DFT results

| Crystal | Symmetry | Case | Method | Remark | ZPL position for electron capture by a center of charge 0 [eV] | Relaxation energy for electron capture in charge state 0 [eV] | avg. phonon energy (e⁻ capture at q = 0) [meV] | Lower bound on the Huang–Rhys factor S for electron capture in charge state 0 | Classical barrier for electron capture by multiphonon emission at a center of charge 0 [eV] | Emission peak energy for radiative electron capture in charge state 0 [eV] |
|---|---|---|---|---|---|---|---|---|---|---|
| KErO$_{2}$ | No. 166 | Co at the Er position | r2SCAN with HSE06 band edges | further charges may be stable | 3.34 | 1.24 | 53 | 23.5 | 0.90 | 2.11 |